rMS-RPBEl predicts that YNi7Al4 (Pm) (remark: doubtful: it includes the strain energy of another functional's geometry) has a formation energy from the elements of -0.47 eV atom⁻¹.
DFT-HSE06 predicts that GaSiO3 (P-31m) has a formation energy from the elements of -2.40 eV atom⁻¹.
DFT-PBEsol gives the silver gold gallium selenide AgAuGa₂Se₄ (Aem2) a formation energy from the elements of -0.32 eV atom⁻¹.
DFT-r2SCAN gives the Np-In compound NpIn₃ (Pm3̄m) a formation energy from the elements of -0.29 eV atom⁻¹.
DFT-r2SCAN gives the calcium chromium nickel oxide Ca₅CrNi₂O₈ (P4/mmm) a formation energy from the elements of -2.42 eV atom⁻¹.
r2SCAN+D3(BJ) gives InGa4AlAs6 (Pmm2) (remark: doubtful: it includes the strain energy of another functional's geometry) a formation energy from the elements of -0.44 eV atom⁻¹.
PBEsol+D3 predicts that CsClF₆ (R3̄) has a formation energy from the elements of -1.45 eV atom⁻¹.
SevenNet-l3i5 (machine-learned potential) gives the barium copper nickel phosphide Ba₂CuNi₃P₈ (P4̄m2) a formation energy from the elements of -0.64 eV atom⁻¹.
WC predicts that CaHgPH (P63mc) (remark: doubtful: it includes the strain energy of another functional's geometry) has a formation energy from the elements of -0.62 eV atom⁻¹.
optPBE-vdW predicts that the Co-Pt-Cu compound Co₂PtCu₈ (C2/m) (remark: doubtful: it includes the strain energy of another functional's geometry) has a formation energy from the elements of 0.06 eV atom⁻¹.
DFT-PBEsol gives the zirconium palladium platinum germanide Zr₂PdPtGe₂ (Pmc2₁) a formation energy from the elements of -1.03 eV atom⁻¹.
DFT-r2SCAN gives the Sc-Co-Zn compound Sc₃CoZn₂ (P4/mmm) a formation energy from the elements of -0.41 eV atom⁻¹.
DFT-r2SCAN predicts that the Tl-Ga compound TlGa₂ (I4/mmm) has a formation energy from the elements of 0.17 eV atom⁻¹.
WC gives ZnAlPSe (R3m) a formation energy from the elements of -0.59 eV atom⁻¹.
MACE-MPA-0 (machine-learned potential) gives the Rh-Cu-Al compound RhCu₃Al₄ (P4/mmm) a formation energy from the elements of -0.41 eV atom⁻¹.
MS0 gives the tantalum silver aluminum germanide TaAg₂Al₂Ge (I4/mmm) (remark: doubtful: it includes the strain energy of another functional's geometry) a formation energy from the elements of -0.05 eV atom⁻¹.